DFT results

DD-PBE0 on HSE06 geometries run on hexagonal GaN, Fe_Ga–Zn_Ga complex, charge -1, spin 5/2, about Cs symmetry, nucleus: Ga with 4 N at 1.94 to 1.95 Å, 3.19 Å from the atom with the most spin, mean of 2 alike, the higher in isotropic coupling's size of 2 such finished: e²qQ/h for ⁶⁹Ga = 1.53 MHz, Voronoi atomic spin population ρ = 0.009 electrons
DD-PBE0 on HSE06 geometries run on β-Ga2O3 in C2/m, Cl on O's site next to Mg on Ga's site, charge +1, spin 1/2, on the O site with 3 Ga at a mean 1.91 Å and the Ga site with 6 O at a mean 2.00 Å, about C1 symmetry, nucleus: Ga with 4 O at 1.81 to 1.92 Å, 1.92 Å from the atom with the most spin finished: e²qQ/h for ⁶⁹Ga = 30.8 MHz, Voronoi atomic spin population ρ = -0.005 electrons